First-principles data

formula, symmetry, case, method, ⁶⁷Zn quadrupolar coupling constant CQ [MHz], net spin within the atom's Voronoi cell [electrons]
wurtzite ZnO, P63mc, "Cu on Zn's site next to Na on Zn's site, charge -1, spin 1/2, about Cs symmetry, nucleus: Zn with 4 O at 1.95 to 1.98 Å, 3.25 Å from the atom with the most spin, mean of 2 alike", r²SCAN on HSE06 geometries, 2.48, -0.001